Calculated properties

Calculations on orthorhombic Pt2NiF11 in Ibam, no. 72 with r2SCAN+U+rVV10 yield a mean atoms-in-molecules (AIM) charge on Ni of 1.63 e, a mean atoms-in-molecules (AIM) charge on Pt of 2.20 e and a mean atoms-in-molecules (AIM) charge on F of -0.55 e.

With r2SCAN+rVV10, we obtain for tetragonal PH4I in P4/nmm, no. 129 an average volume of phosphorus atoms by Bader partitioning of 9.1 Å³, an average volume of hydrogen atoms by Bader partitioning of 8.6 Å³ and an average volume of iodine atoms by Bader partitioning of 46.7 Å³.

With r2SCAN+rVV10, we obtain for MgTlBi in Pnma an average volume per atom of 29.6 Å³/atom.

Calculations on monoclinic MnCo3Li3O8 in C2/m, no. 12 with HSE yield a calculated energy gap of 3.09 eV.

Calculations on orthorhombic PtCuAgO4 in Imma, no. 74 with r2SCAN+U yield a calculated energy gap of 0.00 eV.

Calculations on rhombohedral SiP2Se6 in R3, no. 146 with r2SCAN+rVV10 yield a C15 of 1.8 GPa.

With r²SCAN, we obtain for Zr2GeAs in R-3m an As quadrupolar asymmetry parameter η_Q of 0.00, an As quadrupolar coupling constant C_Q (absolute value) of 1.79 MHz and a maximum arsenic nuclear quadrupole resonance (NQR) frequency of 0.897 MHz.

Calculations on trigonal UTlNaF6 in P-31c, no. 163 with r2SCAN+U yield an electric field gradient V_zz at F of 1.85 ×10²¹ V/m² and a F quadrupolar asymmetry parameter η_Q of 0.50.